First-principles data

| formula | symmetry | measured | functional | remark | result |
|---|---|---|---|---|---|
| Ba<sub>2</sub>SrMoO<sub>6</sub> | Fm-3m, #225 | - | GGA-PBEsol | - | calculated direct gap E<sub>g</sub>,dir 2.182 eV |
| MgRu<sub>2</sub>CoC | P4/mmm, #123 | - | SevenNet-l3i5 (machine-learned potential) | without LO-TO splitting | highest phonon wavenumber at q = 0 (without LO–TO splitting) 480 cm⁻¹ |
| tetradymite-type Bi<sub>2</sub>Te<sub>2</sub>Se | - | band gap 0.29 eV (maximum of Bi2Te3-Bi2Se3 alloy series, near this composition) | HSE06+D3 | - | calculated bandgap energy 0.64 eV |
| ScB2N3 | P63/m | - | r2SCAN+rVV10 | - | mean atomic volume 10.0 Å3/atom |